Crystal & Symmetry & System & Functional & Remark & Result \\
\hline
zinc-blende AlAs & F-43m & interstitial N & HSE06 & - & distance from the N atom to its nearest neighbour, As (charge +1) 1.78 Å; distance from the N atom to its nearest neighbour, Al (charge 0) 1.82 Å; distance from the N atom to its nearest neighbour, Al (charge -1) 1.77 Å; distance from the N atom to its nearest neighbour, Al (charge -3) 1.90 Å \\
α-As₂Te₃ & - & Nᵢ & HSE06 & this charge state isn't settled & distance from the N atom to its nearest neighbour, As (charge -1) 1.74 Å \\